DFT results

orthorhombic TiNiAs (Pnma, #62); DFT-r2SCAN; phonon-limited resistivity at 300 K: 99.0 μΩ cm
hexagonal CaZn5 (P6/mmm, #191); DFT-r2SCAN; phonon-limited resistivity at 300 K: 12.0 μΩ cm
orthorhombic HfZnGaAl (Pmmm, #47); PBEsol+SOC; phonon-limited resistivity at 300 K: 7.4 μΩ cm
orthorhombic BaIrIn2 (Cmcm, #63); DFT-r2SCAN; phonon-limited resistivity at 300 K: 36.0 μΩ cm